| compound | space group | functional | electron effective mass [mₑ] |
|---|---|---|---|
| Cu₂CaS₂ | Pnma | r²SCAN | 0.35 |
| BiCuOTe | P4/nmm | HSE06 with spin–orbit coupling | 0.23 |
| C₁₀H₁₂F₈ | P2₁/c | r2SCAN+rVV10 | 1.90 |
| TlGeClF₆ | P1 | r²SCAN | 0.54 |
| MoNd₃O₇ | P2₁2₁2₁ | r2SCAN+U | 6.90 |
| Na₂HfP₂O₈ | P-3 | r²SCAN | 2.70 |
| BaInBF₆ | P1 | r²SCAN | 0.89 |
| WRb₂F₆ | P-3m1 | r2SCAN+U | 12.00 |
| Mg₂SeO₃F₂ | Pnma | r²SCAN | 2.60 |
| AlHgNaCl₄ | P2₁/m | r2SCAN+rVV10 | 0.62 |
| InMgRbBr₆ | P-31c | r2SCAN+rVV10 | 0.86 |
| La2HfVN5 | Cmc21 | r²SCAN | 0.61 |